- γ-lead tetragermanate: DFT-PBEsol formation energy -1.64 eV per atom
- Au₄InSb₃ (Cmmm), (010)-plane biaxial strain: -1.5%: DFT (LDA) density of states within about 0.2 eV of the Fermi level 0.460 states/eV per atom
- Ga₂TaNbO₈ (Cmmm), P = 6 GPa: DFT (r2SCAN) shear modulus (Hill average) 107.7 GPa, Young's modulus (Hill average) 282.4 GPa, Poisson's ratio (Hill average) 0.312, longitudinal speed of sound in a polycrystal 7.476 km/s, transverse speed of sound in a polycrystal 3.910 km/s
- Ni₂RhAl₅ (P2): DFT (r2SCAN) volume 13.3 Å³ per atom
- Na₂HgSiS₃Se (Cm): hybrid DFT (HSE06) electron effective mass 0.24 electron masses
- NbTa (Cmmm): MS2 calculated band gap 0.00 eV
- Ta₃Ru₃Cu₄ (P3m1): r²SCAN-L density of states within about 0.2 eV of the Fermi level 0.942 states/eV per atom
- Sr₂Nb₂O₇ (strontium pyroniobate) (C2/m): SCAN+rVV10 formation energy -3.21 eV per atom
- NiCl₃ (nickel trichloride) (R3̄): r²SCAN+rVV10 magnetic moment 0.25 μB per atom
- SrRh₆Sn₃P (P6̄m2): PET-OMAD-S (machine-learned potential) elastic constant C44 83.02 GPa, Poisson's ratio (Hill average) 0.316, longitudinal speed of sound in a polycrystal 4.962 km/s, transverse speed of sound in a polycrystal 2.574 km/s, elastic Debye temperature 333.4 K
- CsPdC₂N₂Br (I4/mmm): DFT (r2SCAN) volume 25.0 Å³ per atom
- K₂In₂IBr₅ (P1): DFT (LDA) calculated smallest direct gap 1.229 eV